First-principles data

DFT (PBEsol) predicts that a (110) surface slab of Al (thickness ≈ 10 Å, Co substituted for the outermost Al) has an electron work function of 4.66 eV. r2SCAN+rVV10 gives a freestanding sheet of GeBi2Te4 (space group R-3m) (1-layer) a cleaving energy of 0.29 J/m^2. HSE06@PBE gives a freestanding sheet of 4H-SnS2 (space group P63mc) (number of layers: 2) an electron affinity (EA) of 5.05 eV. In the lab, SnS2 (P-3m1) shows an electron affinity of 4.16 eV (single crystal, 300 K, slight surface contamination, possible band bending, XPS and IPES). DFT (PBEsol) predicts that the (110) surface of Fe2CoNi (space group P4/mmm) (6.1 Å film) has an electronic density of states near the Fermi level (within about 0.2 eV) of 0.911 states/eV per atom, a spin polarization around the Fermi energy of -58.81 % and a max. atomic spin moment m_s of 2.880 μ_B.